DFT results

Task: estimate the r2SCAN+rVV10 result for antipolar orthorhombic (Pbca) ZrO2 doped with 6.25 cat.% Sc, charge-compensated by oxygen vacancies on 1.56% of the O sites (epitaxial constraint: polar phase (111), biaxial strain +1%, orientation of lowest energy for this phase, 1 SQS, Zr30Sc2O63).
Answer: mean atomic charge of Sc from Bader analysis 2.12 e, mean atomic charge of Zr from Bader analysis 2.69 e and mean atomic charge of O from Bader analysis -1.35 e